Simulation summary

r2SCAN+rVV10 predicts that an O atom (in C2H8GaHfO3; bonded to H, Hf and Ga) of the adsorbed product of the step Hf-O-H* + GaMe3 → Hf-O-GaMe2* + CH4 (earlier: HfCl4 binds at O-H and loses Cl as HCl, then H2O replaces the grafted group's Cl with OH, releasing HCl (three times)) on α-cristobalite SiO₂ (101) with silanol number α_OH = 4.9 nm⁻² (single silanols) (adsorbed at a surface density of 0.61 × 10¹⁴ per cm²) (remark: the product may have lower forms) has an O-H bond distance of 0.96 angstrom, an O-Hf bond distance of 2.03 angstrom, an O-Ga bond distance of 2.12 angstrom and a height above the topmost non-hydrogen atom of the adsorbate-free surface of 2.7 angstrom.
r2SCAN+rVV10 predicts that an O atom (bonded to H and C, and to Al of the surface) of intact adsorbed MeOH on amorphous Al2O3 with 7.2 F per nm² (coverage 0.90 per nm²) (remark: one small patch, and a learned potential made the glass; the surface is metastable, as it has a lower form) has an O-H bond distance of 0.96 angstrom, an O-C bond distance of 1.46 angstrom, a bond length between adsorbate O and surface Al of 1.93 angstrom and a height above the topmost non-hydrogen atom of the adsorbate-free surface of 0.1 angstrom.